First-principles data

## Ta5N6 (P63/mcm)
the RPA on the rivals' mixture (on r²SCAN's orbitals) results
RPA energy with respect to decomposition products: -7 meV/atom